A vacancy on the Si sublattice in hafnium silicate (HfSiO₄) (I4₁/amd) (total magnetic moment 2 μB for q = 0 and 1 μB for q = -1) was studied in r2SCAN meta-GGA (remark: the same atoms are lower as another defect; from an extrapolated curve; such barriers missed their lab check, and real ones can be far lower), where its classical capture barrier from the configuration-coordinate curves (electron capture at charge 0) equals 1.45 eV and its classical capture barrier from the configuration-coordinate curves (hole capture at charge -1) equals 0.10 eV. Within HSE06 hybrid DFT, a vacancy on the Si sublattice in β-silicon nitride (total magnetic moment 1 μB for q = -1 and 0 μB for q = -2) (remark: the carrier changes its orbital on the way; such barriers missed their lab check, and real ones can be far lower) is found to have a classical capture barrier from the configuration-coordinate curves (electron capture at charge -1) of 2.28 eV and a Marcus capture barrier (hole capture at charge -2) of 0.18 eV. Within r2SCAN meta-GGA, Y at an interstitial site in diamond cubic silicon (Fd-3m) (total magnetic moment 1 μB for q = +2 and 2 μB for q = +1) (remark: the spin is unsure; from an extrapolated curve; such barriers missed their lab check, and real ones can be far lower) is found to have a classical capture barrier from the configuration-coordinate curves (electron capture at charge +2) of 0.98 eV and a classical capture barrier from the configuration-coordinate curves (hole capture at charge +1) of 0.33 eV. A vacancy on the Hf sublattice in monoclinic hafnium oxide (total magnetic moment 1 μB for q = -3 and 0 μB for q = -4) was studied in HSE06 hybrid DFT (remark: one charge is never the lowest (negative U); the carrier changes its orbital on the way; the host also self-traps holes; from an extrapolated curve; such barriers missed their lab check, and real ones can be far lower), where its classical capture barrier from the configuration-coordinate curves (hole capture at charge -4) equals 0.06 eV.